r²SCAN run on Bi5Sb3O14 (P-1) finished: mean distance from Sb to its 3 nearest neighbours = 1.999 Å